Relaxed structures from a DFT study of these cases:
- C on O's site with added H near the interface of amorphous SiO2 on β-Ga2O3(-201)
- C on O's site near the interface of amorphous SiO2 on β-Ga2O3(-201)

They can include metastable forms and reference structures, such as a clean host or a free molecule. Learned potentials proposed many of the starting structures, and made any amorphous part.

A periodic cell (Ga60O156Si33), relaxed in r2SCAN:
249
Lattice="10.5862 0 0 0.3246 10.5813 0 0 0 27.0751" pbc="T T T"
Ga 4.088 6.922 0.265
Ga 8.008 0.549 0.383
O 3.527 5.117 0.592
Ga 10.299 2.84 0.685
Ga 1.732 4.759 0.655
O 9.806 1.068 0.862
O 8.049 9.35 0.918
O 5.771 7.122 1.015
Ga 4.763 3.851 1.139
O 9.001 6.518 1.076
O 2.079 0.315 1.249
O 1.466 3.047 1.204
O 4.085 2.23 1.316
O 6.41 4.493 1.303
O 10.794 8.843 1.27
O 6.934 1.643 1.361
O 3.024 7.978 1.365
Ga 6.388 8.793 1.393
O 5.143 10.077 1.51
O 9.079 3.835 1.552
O 0.859 5.96 1.673
Ga 0.177 0.033 2.294
Ga 9.066 8.392 2.26
Ga 5.361 1.138 2.395
Ga 7.506 3.186 2.372
Ga 6.554 6.048 2.409
Ga 1.474 7.525 2.448
Ga 3.543 9.6 2.44
Ga 2.493 2.064 2.469
Ga 9.681 5.414 2.562
O 7.239 7.899 2.995
O 0.826 1.475 3.331
O 5.842 2.797 3.313
O 1.75 9.277 3.327
O 9.562 9.982 3.255
O 7.901 5.156 3.444
O 10.051 7.206 3.418
O 3.573 0.774 3.458
O 8.599 2.198 3.633
O 3.042 3.583 3.596
O 5.137 5.582 3.601
O 4.614 8.479 3.605
O 6.753 10.578 3.584
O 0.162 4.297 3.677
O 2.39 6.445 3.71
Ga 8.073 0.538 4.176
Ga 10.271 2.615 4.258
Ga 4.787 3.833 4.331
Ga 1.805 4.799 4.274
Ga 4.047 6.902 4.304
Ga 6.264 8.962 4.288
Ga 1.536 9.429 5.246
Ga 9.902 7.274 5.305
Ga 3.458 0.997 5.386
Ga 7.675 5.134 5.365
O 3.243 9.844 5.744
O 9.412 5.584 5.832
O 1.029 7.734 5.765
O 5.112 1.539 5.892
O 7.148 3.504 5.936
O 0.049 0.029 6.014
O 7.939 0.627 6.003
O 2.168 2.159 6.028
O 6.538 6.461 5.971
O 8.71 8.475 5.979
O 10.067 2.795 6.087
O 4.418 4.251 6.079
O 1.621 4.93 6.099
O 3.81 7.064 6.105
O 6.021 9.16 6.064
Ga 6.107 0.312 7.032
Ga 8.308 2.405 7.027
Ga 0.683 1.532 7.143
Ga 2.002 6.703 7.102
Ga 7.196 7.906 7.126
Ga 4.175 8.854 7.116
Ga 9.389 10.013 7.067
Ga 5.557 3.052 7.245
Ga 2.726 3.682 7.178
Ga 10.404 4.547 7.15
Ga 5.001 5.916 7.163
O 6.756 1.837 7.994
O 4.815 10.393 7.993
O 9.491 1.202 8.103
O 3.209 5.464 8.07
O 0.452 6.1 8.089
O 5.41 7.618 8.091
O 2.622 8.245 8.06
O 7.623 9.645 8.063
O 3.926 2.67 8.207
O 1.038 3.339 8.171
O 8.89 3.915 8.181
O 5.995 4.694 8.183
O 10.423 8.906 8.217
O 1.763 0.502 8.315
O 8.187 6.745 8.298
Ga 7.635 5.049 8.905
Ga 9.862 7.273 8.864
Ga 1.496 9.44 8.896
Ga 3.49 1.034 8.974
Ga 3.086 5.578 9.921
Ga 7.462 9.843 9.936
Ga 9.278 1.399 9.982
Ga 5.215 7.798 9.965
Ga 0.909 3.46 10.076
O 9.206 10.235 10.335
O 5.444 0.109 10.441
O 4.782 6.061 10.377
O 6.962 8.13 10.402
O 0.394 1.787 10.539
O 2.595 3.953 10.586
O 4.025 8.948 10.642
O 1.946 6.815 10.662
O 9.752 7.338 10.706
O 1.262 9.47 10.71
O 6.614 0.98 10.788
O 3.076 1.22 10.76
O 7.574 5.181 10.787
O 10.294 4.639 10.875
O 5.298 3.381 11.305
O 8.41 2.393 11.375
Ga 5.775 5.078 11.638
Ga 7.949 7.112 11.64
Ga 0.461 6.229 11.668
Ga 10.19 9.245 11.657
Ga 2.583 8.375 11.764
Ga 1.434 0.761 11.895
Ga 3.57 2.758 11.882
Ga 8.815 4.181 12.032
Ga 4.549 10.425 12.021
Ga 6.332 2.082 12.359
O 8.587 8.742 12.45
O 6.315 6.525 12.619
O 10.337 0.24 12.67
O 2.845 10.029 12.703
O 0.7 7.918 12.829
O 4.664 1.48 12.872
O 1.935 2.377 12.854
O 8.904 5.991 12.949
O 3.575 7.248 12.914
Ga 9.102 1.494 13.03
O 1.363 5.238 12.952
O 5.68 9.351 13.13
Ga 3.264 5.419 13.179
O 9.73 3.181 13.441
O 6.995 3.654 13.364
O 7.467 0.797 13.519
Ga 7.439 9.548 13.609
Ga 0.916 3.62 13.748
Ga 5.248 7.637 13.697
Si 8.428 6.627 14.463
Si 0.635 7.887 14.487
O 7.386 7.881 14.544
Si 7.009 3.927 14.998
O 9.811 7.272 15.017
O 0.909 9.404 14.967
O 1.725 6.882 15.102
O 7.843 5.314 15.242
O 4.821 7.3 15.41
O 0.978 4.199 15.462
O 5.52 4.083 15.646
O 9.33 0.458 15.682
O 7.684 2.618 15.694
Si 1.609 5.555 16.042
Si 0.567 10.479 16.114
O 1.235 1.182 16.294
O 3.189 5.306 16.287
Si 8.161 1.292 16.474
O 3.369 2.795 16.532
Si 4.243 4.15 16.647
Si 4.874 8.027 16.802
O 6.916 0.352 16.932
O 3.924 9.367 16.912
O 6.405 8.487 17.178
Si 2.184 2.035 17.324
O 0.737 5.992 17.326
O 0.608 9.617 17.475
O 8.942 1.737 17.811
O 4.325 7.113 18.047
Si 6.788 9.795 18.03
O 4.721 4.489 18.18
O 3.019 1.055 18.285
O 8.125 4.209 18.268
O 1.336 2.977 18.354
Si 3.849 10.124 18.351
Si 10.769 6.318 18.787
Si 8.483 2.781 18.932
Si 4.95 5.923 18.924
O 9.155 6.5 18.881
O 5.412 10.16 18.867
O 6.534 6.238 18.999
Si 1.063 9.236 18.976
O 8.037 9.534 19.045
Si 7.934 5.511 19.223
O 2.649 9.443 19.234
O 0.812 7.688 19.32
O 7.113 2.25 19.634
Si 0.671 3.495 19.744
O 0.619 5.106 19.755
O 9.759 2.895 19.917
O 10.603 10.114 19.878
Si 9.051 9.807 20.282
O 4.32 5.941 20.421
O 7.929 4.952 20.746
O 8.144 0.454 21.144
Si 6.983 1.56 21.097
O 1.452 3.108 21.092
O 5.527 0.889 21.32
O 9.146 8.557 21.322
O 3.354 10.322 21.763
Si 4.422 5.616 22.005
Si 7.314 4.33 22.102
Si 4.174 0.857 22.194
O 3.583 2.339 22.22
O 7.334 2.712 22.177
O 5.755 4.733 22.268
Si 2.369 3.374 22.38
O 3.062 4.833 22.449
O 0.943 8.795 22.557
Si 9.882 8.648 22.762
Si 2.211 9.791 22.841
O 4.564 6.933 22.95
O 8.288 4.886 23.261
O 1.226 0.581 23.359
O 9.328 9.987 23.514
O 9.408 7.324 23.578
O 4.581 0.56 23.736
O 1.49 3.105 23.755
O 3.118 9.198 24.044
Si 8.327 6.235 24.14
O 6.81 6.729 24.238
Si 0.939 1.733 24.424
Si 5.296 7.244 24.38
O 5.577 8.817 24.714
Si 4.436 9.932 24.672
O 9.947 1.589 24.78
Si 9.023 0.222 24.902
O 8.726 5.828 25.639
O 4.375 6.689 25.581
O 7.696 0.696 25.666
O 1.671 1.461 25.872
O 9.926 9.666 25.938
O 4.088 10.503 26.15
O 0.284 7.194 26.319
O 1.815 9.384 26.328
Si 2.264 0.178 26.689
O 10.718 4.591 26.701
Si 0.398 8.753 26.693
Si 9.814 6.022 26.782
